vdW-DF3-opt1 run on IrPtCu2 (P4mm), same cell size and shape as IrNiCu2 finished: density of states N(E) averaged over approximately EF ± 0.2 eV = 0.854 states/eV per atom, mean magnitude of the group velocity on the Fermi surface = 3.730 10⁵ m/s
r²SCAN run on Sr2AgAl (Fm-3m) finished: ρ(300 K) = 35.2 uOhm cm